DFT results

Formula & Space group & Method & Cell volume per atom [Å^3/atom] \\
\hline
BeSe$_2$ & Pnnm, #58 & SCAN & 17.7 \\